| crystal | functional | remark | upper bound on log10(k_∞/cm³ molecule⁻¹ s⁻¹) at 100 °C | upper bound on log10(k_∞/cm³ molecule⁻¹ s⁻¹) at 200 °C | upper bound on log10(k_∞/cm³ molecule⁻¹ s⁻¹) at 300 °C | upper bound on log10(k_∞/cm³ molecule⁻¹ s⁻¹) at 400 °C |
|---|---|---|---|---|---|---|
| gas-phase reaction of AlCl3 with CH3CH(CH3)OH to form Al(CH3CH(CH3)O)Cl2 by proton transfer and HCl elimination | collision-limit rate theory on CCSD(T)//ωB97X-D3(BJ) | the same calculation in ωB97M-V missed its lab check on rates; no saddle was found, and the real rate may be far lower; the pair may be trapped as a complex | -12.4 | -12.1 | -11.9 | -11.7 |
| ligand redistribution CoCl2(g) + AlH3(g) → CoHCl(g) + AlH2Cl(g) | collision-limit rate theory on CCSD(T)//ωB97X-D3(BJ) | not checked against measurements; no saddle was found, and the real rate may be far lower; the pair may be trapped as a complex | -9.4 | -9.3 | -9.3 | -9.2 |
| gas-phase reaction of AlCl3 with HN(CH3)2 to form Al(N(CH3)2)Cl2 by proton transfer and HCl elimination | collision-limit rate theory on PW6B95-D3(BJ)//ωB97X-D3(BJ) | the same calculation in ωB97M-V missed its lab check on rates; no saddle was found, and the real rate may be far lower; the pair may be trapped as a complex | -17.7 | -16.1 | -15.0 | -14.3 |
| oxidative addition RhH(CO)3(g) + SiH2Cl2(g) → RhH2(SiHCl2)(CO)3(g) | collision-limit rate theory on PW6B95-D3(BJ)//ωB97X-D3(BJ) | the same calculation in ωB97M-V missed its lab check on rates; no saddle was found, and the real rate may be far lower; may be far slower at low pressure | -9.6 | -9.6 | -10.1 | -10.7 |